compound  space group  system  method  result
SnSiGe2  R3m, rhombohedral  +1% biaxial strain in the (10-10) plane, other dimensions held  PW91  density of states within about 0.2 eV of the Fermi energy 0.042 states/eV per atom
TaNbCN  R3m  -1% biaxial strain in the (0001) plane  PBEsol  density of states within about 0.2 eV of the Fermi energy 0.305 states/eV per atom; average v_F 7.927 10⁵ m/s; strain energy E_s 4.224 meV/atom; avg. in-plane stress (+ = tension) -6.083 GPa
AlAg intermetallic  C2/m, monoclinic  -1% biaxial strain in the (100) plane  PBE+D4  density of states within about 0.2 eV of the Fermi energy 0.357 states/eV per atom; average v_F 9.290 10⁵ m/s; strain energy E_s 1.094 meV/atom; avg. in-plane stress (+ = tension) -1.039 GPa
hafnium germanide Hf2Ge  I4/mcm, tetragonal  +3% biaxial strain in the (100) plane, other dimensions held  r2SCAN  density of states within about 0.2 eV of the Fermi energy 0.368 states/eV per atom; avg. in-plane stress (+ = tension) 9.128 GPa
NiPt2 intermetallic  Fm-3m, cubic  -  revPBE  density of states within about 0.2 eV of the Fermi energy 1.180 states/eV per atom; spin polarization near the Fermi level -47.79 %; largest local magnetic moment (spin contribution) 0.970 μB
ZrNbCN  R3m, rhombohedral  -  WC  density of states within about 0.2 eV of the Fermi energy 0.345 states/eV per atom; average v_F 6.465 10⁵ m/s
strontium nickel arsenide SrNi2As2  P4/nmm, tetragonal  -  SCAN  density of states within about 0.2 eV of the Fermi energy 0.607 states/eV per atom
AgInSn intermetallic  Imm2, orthorhombic  -  BLYP  density of states within about 0.2 eV of the Fermi energy 0.407 states/eV per atom; average v_F 10.56 10⁵ m/s; intraband plasma frequency ω_p (isotropic average) 8.517 eV; product of resistivity and electron mean free path, averaged over directions 8.966 10⁻¹⁶ Ω m²